First-principles data

Formula & Symmetry & Method & Remark & Formation energy per atom [eV/atom] \\
\hline
ZnMg$_5$O$_6$ & P2/m & PBEsol & doubtful: it includes the strain energy of another functional's geometry & -2.53 \\